DFT results

We ran r2SCAN meta-GGA on an O atom (bonded to 2 In and 2 Ga at 1.94 to 2.36 Å) in amorphous indium-gallium oxide (1:2 In:Ga) (defect-free, quenched sample 7) (remark: such values missed their lab check; a learned potential made the glass; the sign means little, as η is near 1) and found that its ¹⁷O quadrupole coupling constant (C_Q) is -2.31 MHz and its η_Q is 0.93.